Computed values

a-In–Ga–Zn–O with cation ratio In:Ga:Zn = 2:2:1, In atom (bonded to 5 O at 2.07 to 2.33 Å), defect-free, quenched sample 6 by r²SCAN (remark: such values missed their lab check, which had only other elements; a learned potential made the glass) => ¹¹⁵In NMR quadrupolar coupling parameter C_Q -73 MHz, electric-field-gradient (EFG) asymmetry η 0.81
D022 Al3Ti (space group I4/mmm) by r2SCAN+rVV10 => relative change in optimized cell volume vs. vdW-DF2-B86R (rev-vdW-DF2) -1.4 %
amorphous Si3N4 with 4.3 NH2 and 4.3 NH per nm², reaction Ru(C6H6)(chd) → Ru(C6H6)* + chd (Ru(C6H6)(chd) = (benzene)(1,3-cyclohexadiene)ruthenium) at a full inhibitor layer of acetic acid (bound by AcOH + NH2* → C2H3O2* + NH3; 4.3 per nm²), 1.16 nm² cell by r2SCAN+rVV10 (remark: not checked against measurements; its edge-sharing tetrahedra may be unusually reactive; one patch of a glass that a learned potential made; the slab has a lower form) => ΔE_rxn (separated reactants → separated products) 2.55 eV
amorphous In-Ga-Zn oxide (In:Ga:Zn = 10:1:1), O atom (bonded to 4 In; 2.73 Å from the defect) at an O vacancy holding one H (charge +1; as H on metal; the missing O was bonded to 3 In; nearest metals In at 1.9 Å, In at 2.2 Å, In at 2.8 Å, In at 3.3 Å and In at 3.6 Å) by r²SCAN (remark: not checked against measurements; a learned potential made the glass; without the cell's charged background, about 0.2 eV higher per unit of positive charge; with the core hole its sign may differ) => O 1s binding energy shift without final-state effects, relative to the O average in the defect-free film 0.40 eV, initial-state oxygen 1s core-electron binding energy minus that of the same atom without the defect 0.27 eV
the gas-phase reaction NbI2 → NbI + I by CCSD(T)//PBE0-D3(BJ) (remark: not checked against measurements) => BDE_298 356.8 kJ/mol
the gas-phase dissociative ionization e⁻ + WOBr2 → WOBr⁺ + Br + 2 e⁻ by PBE0-D3(BJ)//ωB97X-D3(BJ) (remark: not checked against measurements; a ground state's spin is unsure) => thermodynamic threshold (T = 0 K) 12.45 eV
isolated system of one neutral rubidium atom and one neutral thallium atom, lowest electronic state found, relative to the separate atoms by scalar-relativistic ωB97M-V (remark: not checked against measurements; lacks spin-orbit coupling, which matters here) => interaction energy at a separation of 3 Å -0.097 eV
atomic O adsorbed on bare NiSi(010), in the setting Pnma, whose b is the shortest axis, coverage 0.89 per nm² by vdW-DF2 (remark: not checked against measurements; may include a relaxation of the slab itself; the thin slab distorts; the surface is metastable, as it has a lower form; a bond of the surface opens) => energy of adsorption, negative when adsorption is favorable -6.37 eV, E_ads (vs. ½ O2) -3.67 eV
Mo(C6H6)2(g) + 2 SiH3N(CH3)2(g) → MoSi2(s) + 2 C6H6(g) + 2 CH3NCH2(g) + 4 H2(g) by ωB97M(2) with measured sublimation enthalpies and rev-vdW-DF2's formation energy of the solid (remark: the same calculation in ωB97M-V missed its lab check) => ΔH_rxn(298 K) -0.24 eV
HF on the hydroxylated (-111) facet of monoclinic-phase ZrO2 bearing 4.5 bridging OH nm⁻², coverage 0.75 per nm², intact by HSE06-D3//r2SCAN+rVV10 (remark: not checked against measurements; at best metastable, as a reacted form is lower in r2SCAN+rVV10) => energy of adsorption, negative when adsorption is favorable -0.84 eV
gaseous TaO(NH2)2, name: diamidooxotantalum by ωB97X-D3(BJ) => interatomic distance d(Ta-O) 1.720 Å, centre-to-ligand Ta–N distance 1.995 Å, N–Ta–N angle 130 degrees, N–Ta–O valence angle 115 degrees
wurtzite GaN (space group P63mc), interstitial N, charge 0, spin 1/2, about Cs symmetry by DD-PBE0 on HSE06 geometries => net unpaired spin on all gallium atoms combined 0.08 electrons, net unpaired spin on all nitrogen atoms combined 0.92 electrons
platinum (Pt) (space group Fm-3m), C interstitial, most stable site, C next to 4 Pt by r²SCAN (remark: run without spin, though r2SCAN would give the crystal moments; rough, from a coarse k-mesh) => relaxation volume 12.1 Å3
gaseous AuMe(PF3)⁺, doublet, cation of: methyl(trifluorophosphine)gold by ωB97X-D3(BJ) => interatomic distance d(Au-C) 2.219 Å, interatomic distance d(Au-P) 2.269 Å, C–Au–P valence angle 180 degrees
a-In–Ga–Zn–O with cation ratio In:Ga:Zn = 4:1:1, O atom (bonded to 3 In and 1 Ga; to 2 In and 1 Ga without the defect; 3.08 Å from the defect) at an O vacancy holding one H (charge +1; as H on metal; the missing O was bonded to 2 In and 1 Ga; nearest metals In at 2.0 Å, In at 2.2 Å, Ga at 2.9 Å, In at 3.3 Å and In at 3.9 Å) by HSE06 on r2SCAN geometries (remark: such values missed their lab check; a learned potential made the glass; includes a lasting rearrangement of the glass) => C_Q(¹⁷O) -3.44 MHz
B2 nickel monoaluminide (space group Pm-3m), substitutional Be on the Ni site by PBEsol (remark: not checked against measurements) => triply degenerate eigenvalue of the elastic dipole tensor (> 0 for dilatation of the crystal) -0.1 eV